DFT results

- wurtzite GaN, pair made of a Be-on-Ga substitution and a vacancy on the N sublattice, charge +1, spin 1/2, about C3v symmetry, nucleus: Ga with 4 N at 1.93 to 1.98 Å, 3.08 Å from the atom with the most spin, mean of 6 alike: DD-PBE0 on HSE06 geometries (remark: this charge is never the stable one) ⁶⁹Ga quadrupole coupling constant 10.0 MHz, integrated spin magnetization in the atom's Voronoi volume 0.004 electrons